Zr2CO in P4/mmm | PBEsol (remark: doubtful: the cell and its end members may not have kept one structure) | E_mix (ref. ZrC and ZrO, both Fm3̄m): -131.6 meV atom⁻¹